Simulation summary

With DFT-HSE06, we obtain for PbCdSnSe3 (space group Imm2) a calculated bandgap of 0.4 eV.
Calculations on Mo2GaC MAX phase (space group P63/mmc, #194) with DFT-PBEsol yield an average volume per atom of 13 A^3/atom.
Calculations on W2VSe4Te2 (space group P3m1, #156) (-2% biaxial strain parallel to (0001)) with HSE06+D3(BJ) yield a magnetic moment per atom of 0.1 μB/atom.
Calculations on La2Ru3CoZn4 (space group P-4m2, #115) with HSE12s (remark: doubtful) yield an average volume per atom of 19 A^3/atom.
With PET-MAD-S 1.6 (machine-learned potential), we obtain for Y4BSeS2 (space group Imma) (Imma order with 46% unlike pairs) a total energy with respect to the Cmmm-ordered phase of 37.45 meV/atom.
With DFT-PBEsol, we obtain for Fe2PtCu8 (space group C2/m) a DOS within ~0.4 eV of E_F of 0.535 states/eV per atom, a DOS spin polarization near E_F of -36.37 % and a maximum atom-resolved spin moment of 2.537 μB.
With PET-OMat-S (machine-learned potential), we obtain for UPd2Al3 (space group P6/mmm) (remark: not the ground state) a formation energy of -0.6 eV per atom.
Calculations on Sn5SSe4 (space group C2/m) (at 1.5 GPa) with DFT-PBEsol yield a reflectivity R(λ = 589 nm) of 65.78 %, a real refractive index (589 nm) of 4.761, an absorption index k at 589 nm of 4.739, a real refractive index (193 nm) of 1.116 and an absorption index k at 193 nm of 1.660.
With DFT-r2SCAN, we obtain for LuVBiO (space group Pmma, #51) a maximum atom-resolved spin moment of 2.177 μB.
With DFT-r2SCAN, we obtain for CrZn3Se4 (space group P-43m) (spins alternating (110) planes) a magnetic moment per atom of 0.0 μB/atom.
With DFT-PBEsol, we obtain for CuGeAsSe (space group R3m, #160) a formation energy of -0.1 eV per atom.
Calculations on Ti15Ru (space group Pm-3m, #221) with DFT-r2SCAN yield a DOS within ~0.4 eV of E_F of 1.682 states/eV per atom.
Calculations on Ba3PbW2O6F8 (space group P1, #1) with DFT-r2SCAN yield an average volume per atom of 15 A^3/atom.
With DFT (LDA), we obtain for HfPd6Al (space group Cmmm, #65) (P4/mmm atomic arrangement) a DOS within ~0.4 eV of E_F of 0.459 states/eV per atom.
With PBEsol+DMFT, we obtain for cubic BaFeO3 (space group Pm-3m) (+2.4% uniaxial strain along [111], other dimensions held) a largest lasting magnetic moment of any d shell in the paramagnetic regime of 3.847 μB and a maximum instantaneous local moment of a d shell of 3.998 μB.
Calculations on YCu2Sn2 (space group P4/nmm, #129) (biaxially strained by +2% in the (001) plane, cell otherwise fixed) with DFT-HSE06 yield an E(ε) − E(0) of 9.173 meV/atom and a mean biaxial stress (tension positive) of 3.393 GPa.